Calculated properties

formula & space group & case & method & remark & result \\
\hline
Sr3Mg4La & P4/mmm & - & PBEsol & - & calculated band gap 0.00 eV \\
L12 AuCu$_3$ & - & Sc incorporated on the Au sublattice, 1 out of 8 & rev-vdW-DF2 & doubtful: it includes the strain energy of another functional's geometry & substitution energy E$_{sub}$ -0.40 eV \\
Np4SO3 & Pm-3m & Ta substituting for Np (next to 4 O and 2 S), 12.5% Ta & PBEsol & - & net spin magnetization integrated over the cell 24.41 μB; largest on-site spin moment 3.204 μB \\
hexagonal Zr$_4$AlC$_2$Sb & P$\bar{6}$m2 & neutral Al antisite on the Sb site, 32-atom supercell, referenced to the pure elements & BEEF-vdW & doubtful: it includes the strain energy of another functional's geometry & E$_f$ 0.03 eV \\